DFT results

NiAl2O4 in Imma; r2SCAN+U; maximum atomic magnetic moment μ_max 1.68 Bohr magnetons; μ_0M_s 0.00 T; energy change from FM to the most stable non-FM ordering -7 meV per magnetic atom